transition-state theory on RPBE//r2SCAN+rVV10 run on amorphous Al2O3 with 7.2 F per nm², ligand transfer F* + SiCl(CH3)3 → Cl* + SiF(CH3)3, which hands Cl to a top Al atom (originally bonded to 2 O and 2 F), 1.11 nm² cell (remark: r2SCAN+rVV10 missed its lab check on barriers; one patch of a glass that a learned potential made; the barrier may be largely the molecule's release from another site; the surface is metastable, as it has a lower form) finished: log10 r (r in s⁻¹ per free site) from the gas phase at 1 Torr, 150 °C = -12.1, log10 r (r in s⁻¹ per free site) from the gas phase at 1 Torr, 250 °C = -9.8, log10 r (r in s⁻¹ per free site) from the gas phase at 1 Torr, 350 °C = -8.2, log10 of the first-order rate constant in s⁻¹ for reaction of the adsorbed reactant at 150 °C = -1.5, log10 of the first-order rate constant in s⁻¹ for reaction of the adsorbed reactant at 250 °C = 1.0
DD-r2SCAN run on beta-trisilicon tetranitride, C incorporated on the Si sublattice (CSi), total magnetic moment 1 μB for q = -1 and 0 μB for q = -2 (remark: one charge is never the lowest (negative U); such barriers missed their lab check, and real ones can be far lower) finished: classical barrier for electron capture at charge state -1 (configuration-coordinate diagram) = 0.04 eV, Marcus activation energy for electron capture by the defect in charge state -1 = 0.00 eV, nonradiative hole capture barrier in the Marcus approximation, charge state -2 before capture = 1.11 eV
HSE06 on r2SCAN geometries run on amorphous In-Zn oxide (In:Zn = 1:5), In atom (neighbours O at 2.15, 2.16, 2.21, 2.22, 2.26 and 2.31 Å; nearest metal Zn at 2.98 Å; 5.68 Å from the defect) at an O vacancy holding one H (charge 0; as H on metal; the missing O was bonded to 1 In and 3 Zn; nearest metals Zn at 1.9 Å, Zn at 2.2 Å, Zn at 2.2 Å, In at 2.7 Å and Zn at 3.1 Å) (remark: not checked against measurements; a learned potential made the glass; it may ionize in a larger cell; this method's Ga and In couplings were 30 to 70% too small in two measured radicals; the isotropic part lacks core polarization; this form is never the stable one in HSE06) finished: ¹¹⁵In isotropic hyperfine coupling constant = 54.7 MHz, ¹¹⁵In hyperfine interaction along the principal axis of weakest coupling = 54.5 MHz, principal hyperfine parameter Aii of ¹¹⁵In (second largest in magnitude) = 54.6 MHz, ¹¹⁵In hyperfine interaction along the principal axis of strongest coupling = 55.0 MHz
LDA run on a CuInP2S6-type monolayer of CuInP2Se6, at -1% biaxial strain, in a form with no polar shift, on the polar form's lattice (remark: not checked against measurements) finished: relative energy with respect to the polar structure = 25.83 meV per 10-atom cell
optB88-vdW//rev-vdW-DF2 run on the reaction SiH4* → SiH3* + H* on Ru/Si-terminated CsCl-type RuSi(110) precovered with 3.1 PF3 per nm², 0.97 nm² cell (remark: not checked against measurements) finished: reaction energy at infinite separation of the adsorbed species = -0.18 eV
rev-vdW-DF2 run on bare Ir(111), ordered monolayer of the carboxylic acid C12H25NO2 (R-COOH → RCOO* + ½ H2, R = 11-aminoundecyl) (remark: not checked against measurements; a thicker slab probably binds a little more strongly; a small difference, which magnifies errors) finished: grafting energy per additional molecule between grafting densities of 3.93 and 4.49 nm⁻² (negative = favourable) = -1.9 eV, grafting energy per additional molecule between grafting densities of 4.49 and 5.24 nm⁻² (negative = favourable) = -1.1 eV
rev-vdW-DF2 + harmonic transition-state theory run on outward diffusion of F at the N-terminated ε-TaN(10-11) surface, the most weakly bound atom of an adsorbed layer of 4.8 F atoms/nm² (4 per cell), with the others left on the surface, from its most stable site 2.15 to 4.3 Å deep to that up to 2.15 Å deep (remark: not checked against measurements; the saddle leads to a state with a displaced host atom) finished: log₁₀(k/s⁻¹) at 200 °C = -0.8, log₁₀(k/s⁻¹) at 300 °C = 1.6, log₁₀(k/s⁻¹) at 400 °C = 3.3
DD-r2SCAN run on monoclinic HfO2 (space group P21/c), S on O's site next to interstitial H, on the O site with 3 Hf neighbours at a mean 2.08 Å, net spin 1 μB at charge 0 and 0 μB at charge -1 (remark: one charge is never the lowest (negative U)) finished: total mass-weighted distortion ΔQ (0/-1) = 4.29 amu^½ Å, largest shift in atomic position between the relaxed 0 and -1 charge states = 0.56 Å
rev-vdW-DF2 run on hydroxylated α-cristobalite SiO₂(101) (single silanols, 4.9 OH/nm²), band of the C-C stretch of CH3 bonded to C (mixed with the N-C stretch of CH2 bonded to C and N; rock of CH3 bonded to C; the lower in wavenumber of 2 such; one mode per cell) at the reacting site before the step O-Hf(NEtMe)(OH)2* + H2O → O-Hf(OH)3* + HNEtMe (earlier: Hf(NEtMe)4 binds at O-H and loses NEtMe as HNEtMe, then H2O replaces the grafted group's NEtMe with OH, releasing HNEtMe (twice)), supercell cross-section 1.6 nm² (remark: not checked against measurements) finished: IR band intensity per simulation cell (electric field along the surface normal) = 23 km/mol
DD-r2SCAN run on rutile tin(IV) oxide, Sb–Zn complex (SbSn–ZnSn), most stable configuration of each charge state (remark: not checked against measurements) finished: defect relaxation volume for q = 0 = -1.1 Å^3
r2SCAN on HSE06 geometries run on MgO (space group Fm-3m), Nb on Mg's site, charge 0, spin 3/2, about Oh symmetry, nucleus: O with 5 Mg at 2.02 to 2.12 Å and 1 Nb at 2.21 Å, 2.21 Å from the atom with the most spin, mean of 6 alike (remark: in a test radical the isotropic part was over 25% off the all-electron value) finished: isotropic ¹⁷O HFCC = -3.43 MHz, anisotropic part b of the ¹⁷O hyperfine interaction (A∥ = a_iso + 2b) = 1.95 MHz
ωB97M-V//ωB97X-D3(BJ) run on gas-phase abstraction Ir(acac)(cod) + CH3 → Ir(cyclo[CH2CH2CHCHCH2CHCHCH])(acac) + CH4, acac: acetylacetonate, cod: 1,5-cyclooctadiene (remark: this method missed its lab check on activation energies) finished: H(TS) − H(separated reactants) at 298 K on the doublet (S = 1/2) surface = 36.0 kJ mol⁻¹
CCSD(T)//ωB97X-D3(BJ) run on the gas-phase dissociative ionization e⁻ + MoFCl5 → MoCl5 + F⁺ + 2 e⁻ (remark: not checked against measurements; some of this molecule's thresholds have a large triples correction) finished: 0 K thermochemical threshold energy = 20.13 eV
r²SCAN run on Ga-Zn-O in the amorphous phase (Ga:Zn at. ratio 1:1), O atom (bonded to 2 Ga and 1 Zn; 2.96 Å from the defect) at interstitial H (charge +1; as a hydroxyl; nearest metals Ga at 2.4 Å, Zn at 2.6 Å, Ga at 3.2 Å, Zn at 3.4 Å and Zn at 3.6 Å) (remark: not checked against measurements; a learned potential made the glass; includes a lasting rearrangement of the glass; without the cell's charged background, about 0.2 eV higher per unit of positive charge; with the core hole its sign may differ) finished: O 1s binding energy shift in the initial-state approximation, relative to the O mean in the pristine film = 0.16 eV, ΔEB(O 1s, initial state) with respect to the same site in the defect-free cell = 0.07 eV
r2SCAN on r2SCAN+rVV10 geometries run on bare Rh(111), surface Rh atom (bonded to 9 Rh, and to C and Al of the adsorbate; 0.2 Å above the adsorbate-free surface's top heavy atom; one of 2 alike) beside the adsorbed product of the step AlMe3 → AlMe2* + Me*, coverage 1.01 per nm² (remark: the product may have lower forms) finished: Rh Bader charge (ground state) = -0.26 e, Bader atomic charge q(Rh) in the core-hole final state, hole charge counted = -0.32 e
HSE06 on r2SCAN geometries run on In-Ga-Zn oxide (amorphous, 3:2:1 metal atomic ratio), O atom (bonded to 2 In and 2 Ga; 3.94 Å from the defect) at interstitial H (charge -1; as H on metal; nearest metals Ga at 1.7 Å, Ga at 1.9 Å, Ga at 2.8 Å, Ga at 2.9 Å and In at 3.3 Å) (remark: such values missed their lab check; a learned potential made the glass; usually not the lowest form at this charge) finished: ¹⁷O QCC (C_Q) = 1.25 MHz
PBE0-D3(BJ)//ωB97X-D3(BJ) run on gas-phase abstraction Cu(P(CH3)3)Cp + OH → Cu(P(CH2)(CH3)2)Cp + H2O (remark: the same calculation in ωB97M-V missed its lab check on activation energies) finished: H(TS) − H(separated reactants) at 298 K on the doublet (S = 1/2) surface = -66.1 kJ mol⁻¹
r²SCAN run on Ga-Zn-O in the amorphous phase (Ga:Zn at. ratio 2:1), Ga atom (bonded to 5 O; to 4 O without the defect; 3.23 Å from the defect) at an O vacancy holding one H (charge -1; as H on metal; the missing O was bonded to 2 Ga and 1 Zn; nearest metals Zn at 1.8 Å, Ga at 1.8 Å, Ga at 2.4 Å, Ga at 3.0 Å and Ga at 3.2 Å) (remark: such values missed their lab check; a learned potential made the glass; it may ionize in a larger cell; metals trap two of the electrons) finished: NQCC C_Q for Ga-71 = -7.5 MHz, quadrupolar asymmetry = 0.62
LAK on r2SCAN geometries run on amorphous In-Ga-Zn oxide (In:Ga:Zn = 2:1:2), O atom (bonded to 1 In, 1 Ga and 2 Zn; 3.06 Å from the defect) at an O vacancy (charge 0; the missing O was bonded to 2 In and 1 Ga; nearest metals In at 1.5 Å, In at 2.0 Å, Ga at 2.1 Å, Ga at 3.2 Å and Zn at 3.4 Å) (remark: such values missed their lab check; a learned potential made the glass) finished: ¹⁷O QCC (C_Q) = 2.78 MHz
HISS run on anatase (titanium(IV) oxide), Bi incorporated on the Ti sublattice (BiTi), total magnetic moment 1 μB for q = 0 and 0 μB for q = -1 (remark: one charge is never the lowest (negative U); such barriers missed their lab check, and real ones can be far lower) finished: classical barrier for electron capture at charge state 0 (configuration-coordinate diagram) = 0.06 eV, Marcus activation energy for electron capture by the defect in charge state 0 = 0.06 eV
RPBE//rev-vdW-DF2 run on the reaction Mo(PhEt)2* → Mo(PhEt)* + PhEt* on Mo(110) precovered with 9.1 CO per nm², 1.75 nm² cell, PhEt: ethylbenzene (remark: includes a transfer of charge that depends on the cell, and is probably overstated; the path may rise further; only an estimate, as no saddle converged) finished: transition-state energy relative to the adsorbed reactant = 3.80 eV
ωB97M-V without VV10//ωB97X-D3(BJ) run on gaseous NbO(OH)(OiPr)2, name: hydroxodiisopropoxooxoniobium finished: permanent electric dipole moment = 0.88 D
r²SCAN run on Pd₂Al₃ (space group #164), D5_13, shear on the (0001) plane in the [1̄21̄0] direction, remaining stresses relaxed to zero (remark: the indices depend on the axes' setting, which may be turned 180° about c from the usual one) finished: separation of the neighboring aluminum atoms pulled apart most when sheared to 0% strain = 2.860 Å, separation of the neighboring aluminum atoms pulled apart most when sheared to 1.4% strain = 2.883 Å, separation of the neighboring aluminum atoms pulled apart most when sheared to 3.5% strain = 2.921 Å, separation of the neighboring aluminum atoms pulled apart most when sheared to 7% strain = 2.991 Å, separation of the neighboring aluminum atoms pulled apart most when sheared to 10.5% strain = 3.072 Å, separation of the neighboring aluminum atoms pulled apart most when sheared to 14% strain = 3.182 Å
RPBE on r2SCAN geometries run on RhSi (space group Pnma), interstitial Li (remark: not checked against measurements) finished: solution energy of Li relative to bulk Li = 0.96 eV